Computed values

[HSE06+D3(BJ)] trigonal S₂Te₄Ti₃ (P3m1): average DOS within approximately ±0.2 eV of the Fermi level = 0.206 states/eV per atom
[r2SCAN] rhombohedral FeNa₂O₆Ru (R3̄) (remark: doubtful): average DOS within approximately ±0.2 eV of the Fermi level = 0.409 states/eV per atom, spin polarisation near the Fermi level = -36.10 %, largest local magnetic moment (spin contribution) = 2.893 Bohr magnetons
[optB88-vdW+SOC] hexagonal CrPb₂ (P6₂22): average DOS within approximately ±0.2 eV of the Fermi level = 0.606 states/eV per atom, largest local magnetic moment (spin contribution) = 4.006 Bohr magnetons, maximum absolute local orbital moment = 0.013 Bohr magnetons
[r2SCAN] rhombohedral AgAu₂In₂Pt (R3m), under an applied pressure of 3 GPa: average DOS within approximately ±0.2 eV of the Fermi level = 0.357 states/eV per atom
[LDA] monoclinic Cu₂IrNi₄ (C2/m): average DOS within approximately ±0.2 eV of the Fermi level = 1.439 states/eV per atom
[vdW-DF-C09] hexagonal CaPPd (P6₃/mmc), -2% (101̄0) biaxial strain: average DOS within approximately ±0.2 eV of the Fermi level = 0.639 states/eV per atom
[r2SCAN] Sc4AuAg2Al (R-3m): average DOS within approximately ±0.2 eV of the Fermi level = 0.719 states/eV per atom, Voigt–Reuss–Hill shear modulus = 36.68 GPa, Young's modulus (Voigt–Reuss–Hill average) = 97.32 GPa, C11 = 154.6 GPa, C12 = 71.79 GPa, C13 = 54.13 GPa
[r2SCAN] ScRuAl5 (P4/mmm): average DOS within approximately ±0.2 eV of the Fermi level = 0.351 states/eV per atom, Voigt–Reuss–Hill shear modulus = 71.70 GPa, Young's modulus (Voigt–Reuss–Hill average) = 176.3 GPa, C11 = 214.1 GPa, C12 = 34.97 GPa, C13 = 72.97 GPa
[PBEsol] cubic LaTiO3 (Pm-3m): average DOS within approximately ±0.2 eV of the Fermi level = 0.396 states/eV per atom
[optB88-vdW] monoclinic AsAuSe (P2₁/m), under an applied pressure of 1.5 GPa (remark: doubtful): average DOS within approximately ±0.2 eV of the Fermi level = 0.432 states/eV per atom
[PBEsol+SOC] tetragonal Fe₅Mn₃ (I4/mmm): average DOS within approximately ±0.2 eV of the Fermi level = 1.254 states/eV per atom, largest local magnetic moment (spin contribution) = 2.406 Bohr magnetons, maximum absolute local orbital moment = 0.058 Bohr magnetons
[AM05] tetragonal AgIr₂Zn₅ (I4/mmm): average DOS within approximately ±0.2 eV of the Fermi level = 0.396 states/eV per atom
[PBEsol] cubic Ba₃BiO (Pm3̄m), -1% (111) biaxial strain: average DOS within approximately ±0.2 eV of the Fermi level = 0.506 states/eV per atom, E(ε) − E(0) = 1.672 meV per atom, average in-plane normal stress (+ tensile, − compressive) = -0.823 GPa
[r2SCAN] Co3Rh2PtNi2 (Cm): average DOS within approximately ±0.2 eV of the Fermi level = 0.877 states/eV per atom, spin polarisation near the Fermi level = -62.89 %, largest local magnetic moment (spin contribution) = 2.133 Bohr magnetons
[rMS-RPBEl] FeZn2Al6 (P-62m), +1% biaxial strain in the (0001) plane: average DOS within approximately ±0.2 eV of the Fermi level = 0.406 states/eV per atom
[HISS] IrCuZn6 (Pmm2): average DOS within approximately ±0.2 eV of the Fermi level = 0.233 states/eV per atom